Simulation summary

According to transition-state theory on rev-vdW-DF2//r²SCAN+rVV10, the reaction RuO4 → RuO3* + O* at a full inhibitor layer of benzenethiol (bound by PhSH → C6H5S* + ½ H2; 5.4 per nm²) on pristine Cu(111) (1.48 nm² periodic slab, gas held at 10 Pa) (remark: not checked against measurements; from a constrained structure, not a true saddle; the adsorbed precursor is ionized, so this holds only at about one per cell; the top may be a constrained point on the way into the layer; with estimated vibrations) has a log10 of the surface reaction rate constant relative to the adsorbed state, k in s⁻¹, T = 250 °C of -25.7.

According to transition-state theory on rev-vdW-DF2//r²SCAN+rVV10, the reaction Mo(CO)6 → Mo(CO)5* + CO* at a full inhibitor layer of benzaldehyde (bound by benzaldehyde → C7H5O* + ½ H2; 2.0 per nm²), less one molecule per cell, on pristine W(110) (1.48 nm² periodic slab, gas held at 10 Pa) (remark: not checked against measurements; from a constrained structure, not a true saddle; with estimated vibrations) has a log10 of the surface reaction rate constant relative to the adsorbed state, k in s⁻¹, T = 250 °C of 12.4.

At the transition-state theory on rev-vdW-DF2//r²SCAN+rVV10 level, the reaction O-[C4H12NSi]* + Ru(EtCp)2 → O-Ru(EtCp)* + [C4H12NSi]EtCp (Ru(EtCp)2 = bis(ethylcyclopentadienyl)ruthenium) at a full inhibitor layer of bis(dimethylamino)dimethylsilane (bound by SiMe2(NMe2)2 + H* → SiC4H12N* + C2H7N; 1.4 per nm²), less one molecule per cell, on Cu2O(100) with 5.6 bridging OH/nm² (model of native copper oxide) (1.43 nm² periodic slab, gas held at 10 Pa) (remark: not checked against measurements; from a constrained structure, not a true saddle; with estimated vibrations) shows a log10 of the surface reaction rate constant relative to the adsorbed state, k in s⁻¹, T = 250 °C of -30.1.

At the transition-state theory on rev-vdW-DF2//r²SCAN+rVV10 level, the reaction Hf(NMe2)4 → C8H23HfN4* + H* (by C-H scission; Hf(NMe2)4 = tetrakis(dimethylamido)hafnium) at a full inhibitor layer of butylphosphonic acid (bound by BuPO3H2 → PC4H10O3* + ½ H2; 5.7 per nm²) on pristine Ru(0001) (1.57 nm² periodic slab, gas held at 10 Pa) (remark: not checked against measurements; a surface atom is drawn up, over an unknown barrier; from a constrained structure, not a true saddle; its electronic state is in doubt; the reference layer relaxed to a lower form; with estimated vibrations) shows a log10 of the surface reaction rate constant relative to the adsorbed state, k in s⁻¹, T = 250 °C of -76.3.

At the transition-state theory on optB88-vdW//r²SCAN+rVV10 level, the reaction [C5H7O2]* + Mo(NMe2)4 → NMe2* + [C5H7O2]Mo(NMe2)3 (Mo(NMe2)4 = tetrakis(dimethylamido)molybdenum) at a full inhibitor layer of acetylacetone (enol) (bound by Hacac + NH2* → C5H7O2* + NH3; 3.4 per nm²), less one molecule per cell, on amorphous Si3N4 surface with 4.3 NH2 nm⁻² and 4.3 NH nm⁻² (1.16 nm² periodic slab, gas held at 10 Pa) (remark: not checked against measurements; from a constrained structure, not a true saddle; its edge-sharing tetrahedra may be unusually reactive; one patch of a glass that a learned potential made; the slab has a lower form; with estimated vibrations) shows a log10 of the surface reaction rate constant relative to the adsorbed state, k in s⁻¹, T = 250 °C of -26.8.

According to transition-state theory on optB88-vdW//r²SCAN+rVV10, the reaction [C2H3O2]* + Ru(chd)(CO)3 → [C2H3O2]Ru(chd)(CO)2* + CO (Ru(chd)(CO)3 = tricarbonyl(1,3-cyclohexadiene)ruthenium) at a full inhibitor layer of acetic acid (bound by AcOH + OH* → C2H3O2* + H2O; 3.4 per nm²) on amorphous SiO2 surface with an OH density of 4.1 nm⁻² (1.45 nm² periodic slab, gas held at 10 Pa) (remark: not checked against measurements; from a constrained structure, not a true saddle; one patch of a glass that a learned potential made; the slab has a lower form; with estimated vibrations) has a log10 of the surface reaction rate constant relative to the adsorbed state, k in s⁻¹, T = 250 °C of -2.3.

According to transition-state theory on HSE06-D3(BJ)//r²SCAN+rVV10, the reaction MoCl5 → MoCl5* (in which the surface's Si-Si bond parts) on H-capped silicon (100)-(2×1) surface, one H on each atom of the dimers (1.18 nm² periodic slab, gas held at 10 Pa) (remark: r2SCAN+rVV10 missed its lab check on sticking probabilities; a spin crossing wasn't calculated; a structure isn't fully relaxed; other bonds change too; with estimated vibrations) has a log10 of the surface reaction rate constant relative to the adsorbed state, k in s⁻¹, T = 250 °C of 5.6.

At the transition-state theory on rev-vdW-DF2//r²SCAN+rVV10 level, the reaction [C5HF6O2]* + Ru(tmm)(CO)3 → [C5HF6O2]Ru(tmm)(CO)2* + CO (Ru(tmm)(CO)3 = tricarbonyl(trimethylenemethane)ruthenium) at a full inhibitor layer of hexafluoroacetylacetone (enol) (bound by Hhfac → C5HO2F6* + ½ H2; 2.8 per nm²) on clean TiN (100) facet (1.78 nm² periodic slab, gas held at 10 Pa) (remark: not checked against measurements; from a constrained structure, not a true saddle; its electronic state is in doubt; with estimated vibrations) shows a log10 of the surface reaction rate constant relative to the adsorbed state, k in s⁻¹, T = 250 °C of -47.2.

At the transition-state theory on rev-vdW-DF2//r²SCAN+rVV10 level, the reaction OH* + tBuCOOH → O2CtBu* + H2O (tBuCOOH = pivalic acid) on amorphous Al2O3 surface with an OH density of 7.2 nm⁻² (1.11 nm² periodic slab, gas held at 10 Pa) (remark: this method missed its lab check on sticking probabilities; includes a surface proton's move; one patch of a glass that a learned potential made; the slab has a lower form; with estimated vibrations) shows a log10 of the surface reaction rate constant relative to the adsorbed state, k in s⁻¹, T = 250 °C of 8.6.

According to transition-state theory on ωB97M-V//r²SCAN+rVV10, the reaction Ru(tmm)(CO)3 → Ru(tmm)(CO)2* + CO (Ru(tmm)(CO)3 = tricarbonyl(trimethylenemethane)ruthenium) at a full inhibitor layer of (dimethylamino)trimethylsilane (bound by SiMe3(NMe2) + H* → SiC3H9* + C2H7N; 3.4 per nm²), less one molecule per cell, on amorphous TiO2 with 4.1 OH per nm² (1.46 nm² cell, gas at 10 Pa) (remark: not checked against measurements; one patch of a glass that a learned potential made; with estimated vibrations) has a log10 of the surface reaction rate constant relative to the adsorbed state, k in s⁻¹, T = 250 °C of -3.1.

At the transition-state theory on rev-vdW-DF2//r²SCAN+rVV10 level, the reaction Ru(EtCp)2 → Ru(EtCp)* + EtCp* (Ru(EtCp)2 = bis(ethylcyclopentadienyl)ruthenium) at a full inhibitor layer of butylphosphonic acid (bound by BuPO3H2 → PC4H10O3* + ½ H2; 5.9 per nm²) on pristine Mo(110) (1.54 nm² periodic slab, gas held at 10 Pa) (remark: not checked against measurements; a structure isn't fully relaxed; a surface atom is drawn up, over an unknown barrier; from a constrained structure, not a true saddle; its electronic state is in doubt; with estimated vibrations) shows a log10 of the surface reaction rate constant relative to the adsorbed state, k in s⁻¹, T = 250 °C of -76.2.

According to transition-state theory on HSE06-D3(BJ)//r²SCAN+rVV10, the reaction MoF6 → MoF5* + F* on amorphous WO3 slab with a surface OH density of 4.1 per nm², modeling the native oxide on tungsten (1.46 nm² periodic slab, gas held at 10 Pa) (remark: r2SCAN+rVV10 missed its lab check on sticking probabilities; from a constrained structure, not a true saddle; one patch of a glass that a learned potential made; with estimated vibrations) has a log10 of the surface reaction rate constant relative to the adsorbed state, k in s⁻¹, T = 250 °C of 13.0, a log10 k_r (reverse reaction, k_r in s⁻¹) at 250 °C of 10.9 and a log10 of the site-normalized forward reaction rate in s⁻¹ at 250 °C, treating the reaction as irreversible of 4.1.